With DFT (r2SCAN), we obtain for EuIrP [#198] a ⟨V$_{Bader}$⟩(Eu) of 19.3 Å3, a ⟨V$_{Bader}$⟩(Ir) of 24.1 Å3 and a ⟨V$_{Bader}$⟩(P) of 17.7 Å3.

Calculations on KPuS$_{2}$ [#166] with r2SCAN+rVV10 yield an electron DOS effective mass of 14 m_e, an effective density of states at the conduction band edge at 300 K of 1.3e+21 cm⁻³, an energy offset of the next same-spin conduction band of 0.06 eV, a spin splitting between the conduction band edges of 0.99 eV, a hole effective mass of 0.68 m_e and a density of states effective mass of holes of 0.60 m_e.

With r2SCAN+rVV10, we obtain for C14H14CdN6O3S2 [C2/c] an elastic stiffness constant C$_{11}$ of 39.5 GPa, an elastic stiffness constant C$_{12}$ of 20.2 GPa, an elastic stiffness constant C$_{13}$ of 19.4 GPa, an elastic stiffness constant C$_{22}$ of 32.9 GPa, an elastic stiffness constant C$_{23}$ of 13.5 GPa and an elastic stiffness constant C$_{33}$ of 21.1 GPa.

With r2SCAN+rVV10, we obtain for trigonal CsRbThCl6 [P-31c] a ⟨V$_{Bader}$⟩(Cs) of 38.9 Å3, a ⟨V$_{Bader}$⟩(Rb) of 29.0 Å3, a ⟨V$_{Bader}$⟩(Th) of 20.1 Å3 and a ⟨V$_{Bader}$⟩(Cl) of 37.3 Å3.

Calculations on Y$_{6}$SnAs$_{2}$Se$_{3}$ [#12] with r2SCAN+rVV10 yield a mean net atomic charge of Y from Bader analysis of 1.75 e, a mean net atomic charge of Sn from Bader analysis of -1.95 e, a mean net atomic charge of As from Bader analysis of -1.96 e and a mean net atomic charge of Se from Bader analysis of -1.54 e.

With DFT (r2SCAN), we obtain for BiSc$_{3}$N$_{2}$ [#194] a N quadrupolar coupling magnitude of 0.145 MHz and a max. NQR freq. (N) of 0.109 MHz.

With DFT (r2SCAN), we obtain for TbDyAg2S4 [Cmm2] an energy offset between the first and second valence bands of 0.43 eV.

Calculations on Ni$_{2}$Zn$_{3}$Si [#227] with DFT (r2SCAN) yield a Ni 3d partial density of states at the Fermi level per eV per Ni atom of 0.34, a Zn 3d partial density of states at the Fermi level per eV per Zn atom of 0.008 and a Si 3p partial density of states at the Fermi level per eV per Si atom of 0.37.

With r2SCAN+U, we obtain for MnP$_{4}$O$_{12}$ [#4] a Pugh's ductility index (B/G) of 1.18, a longitudinal elastic wave velocity (v$_{l}$) of 5.20 km/s, a transverse sound velocity of 3.28 km/s, an average sound speed v$_{avg}$ of 3.61 km/s, a Debye temperature (Θ$_{D}$) of 447 K and a lower limit of lattice thermal conductivity of 1.1 W/m-K.

Calculations on Co$_{2}$Ni$_{3}$Ir [#65] with DFT (r2SCAN) yield a mean net atomic charge of Co from Bader analysis of 0.28 e, a mean net atomic charge of Ni from Bader analysis of 0.02 e and a mean net atomic charge of Ir from Bader analysis of -0.64 e.

With DFT (r2SCAN), we obtain for Eu$_{2}$Cu$_{5}$Al$_{5}$ [#47] a Cu–Cu nearest-neighbor distance of 2.54 angstrom, a nearest-neighbour Cu–Al distance of 2.55 angstrom and a nearest-neighbour Eu–Cu distance of 3.04 angstrom.

Calculations on SrLaAg2Ge2 [P-3m1] with DFT (r2SCAN) yield a K$_{0}$ of 60 GPa.

Calculations on DyRuAsO [P4/nmm] with DFT (r2SCAN) yield a density of states at the Fermi level of 0.23 per eV per atom.

With DFT (r2SCAN), we obtain for Sc$_{5}$Mg$_{2}$Pd$_{2}$In [#127] a Re ε$_{r}$ at 633 nm wavelength of -1.3 and an imaginary dielectric function ε$_{2}$(633 nm) of 15.

With DFT (r2SCAN), we obtain for Sr$_{5}$Ga$_{6}$ [#65] an absorptive part of the interband relative permittivity at 0.5 eV of 25, an absorptive part of the interband relative permittivity at 0.75 eV of 23, an absorptive part of the interband relative permittivity at 1 eV of 14, an absorptive part of the interband relative permittivity at 1.25 eV of 18, an absorptive part of the interband relative permittivity at 1.5 eV of 19 and an absorptive part of the interband relative permittivity at 2 eV of 12.

With DFT (r2SCAN), we obtain for LiCdRuF$_{6}$ [#163] a ⟨V$_{Bader}$⟩(Li) of 2.9 Å3, a ⟨V$_{Bader}$⟩(Cd) of 14.4 Å3, a ⟨V$_{Bader}$⟩(Ru) of 12.2 Å3 and a ⟨V$_{Bader}$⟩(F) of 13.7 Å3.

With DFT (r2SCAN), we obtain for Fe2Sb [I4/mmm] a plasma energy of 3.41 eV, an rms Fermi velocity ⟨v_F²⟩^(1/2) of 4.22 ×10⁵ m/s, a product of resistivity and mean free path of 19.9 ×10⁻¹⁶ Ω m², a smallest principal plasma frequency of 2.24 eV, an ω$_{p}$,max of 3.86 eV and a resistivity scaling figure of merit ρλ for the best axis of 15.9 ×10⁻¹⁶ Ω m².

With DFT (r2SCAN), we obtain for AgGa5Al2 [P1] an Al 3p orbital occupancy per atom of 1.9 and an aluminum 3p band centre (filled states only, Fermi level at zero) of -4.46 eV.

With DFT (r2SCAN), we obtain for BiHfGe2O8 [I-4m2] a Bi 6s partial density of states at the Fermi level per eV per Bi atom of 0.62, a Bi 6p partial density of states at the Fermi level per eV per Bi atom of 0.015, a Hf 5d partial density of states at the Fermi level per eV per Hf atom of 0.015, a Ge 4s partial density of states at the Fermi level per eV per Ge atom of 0.006, a Ge 4p partial density of states at the Fermi level per eV per Ge atom of 0.011 and an O 2p partial density of states at the Fermi level per eV per O atom of 0.19.

Calculations on In$_{2}$CrPuO$_{8}$ [#65] with r2SCAN+U yield an abs(m$_{spin}$) on Cr (SOC) of 1.73 Bohr magnetons, an abs(m$_{spin}$) on Pu (SOC) of 2.17 Bohr magnetons and a total spin magnetization with SOC of 3.90 μB per formula unit.

Calculations on C$_{12}$H$_{18}$N$_{4}$O$_{2}$ [#15] with r2SCAN+rVV10 shifted to the HSE06 gap yield a RI at 589 nm (along b) of 1.61, a RI (589 nm, ⊥ bc plane) of 1.75 and a c-axis refractive index at 589 nm of 1.88.

With DFT (r2SCAN), we obtain for SrZnP$_{2}$ [#62] a Sr 4d partial density of states at the Fermi level per eV per Sr atom of 0.099, a Zn 3d partial density of states at the Fermi level per eV per Zn atom of 0.001 and a P 3p partial density of states at the Fermi level per eV per P atom of 0.077.

With DFT (r2SCAN), we obtain for LaPd4Al8 [I4/mmm] a ⟨V$_{Bader}$⟩(La) of 21.1 Å3, a ⟨V$_{Bader}$⟩(Pd) of 24.4 Å3 and a ⟨V$_{Bader}$⟩(Al) of 12.0 Å3.

Calculations on Ba$_{3}$GeN [#12] with r2SCAN+rVV10 shifted to the HSE06 gap yield a theoretical onset energy in excess of the band gap E$_{g}$ of 0.24 eV, a direct absorption edge (α = 10 μm⁻¹) of 1.00 eV, a direct absorption coefficient at 589 nm of 30 per μm and a theoretical maximum power conversion efficiency of a 0.5 μm thick solar cell from direct absorption of 8.5 %.